Calculated properties

- CGe4Si (Cm): DFT (PBEsol) average Si nearest-neighbor distance 1.892 angstrom
- ordered Si2.5Ge0.5C2 (Cm): DFT (PBE) average Si nearest-neighbor distance 1.999 angstrom, average Ge nearest-neighbor distance 2.022 angstrom
- As2GeOSi (P21): DFT (PBEsol) average Si nearest-neighbor distance 1.655 angstrom, average Ge nearest-neighbor distance 1.847 angstrom